Simulation summary

| Formula | Space group | System | Method | DOS within ~0.4 eV of E_F [states/eV per atom] |
|---|---|---|---|---|
| radium strontium platinum oxide (Ra2SrPtO6) | Fm-3m | radium-site yttrium, 1 in every 8 substituted | PBEsol | 0.613 |
| strontium palladium zinc silicide (Sr2Pd3ZnSi4) | C222 | palladium-site copper (4-fold site), 1 in every 9 substituted | r²SCAN+rVV10 | 0.374 |
| iridium nickel silicide (Ir3Ni5Si8) | Cm | - | r2SCAN | 0.215 |
| Au-Ag-In-Sn compound Au2Ag7InSn2 | P3m1 | neutral gold vacancy (next to 6 Ag and 6 Au), periodic cell with 48 atoms | PBEsol | 0.302 |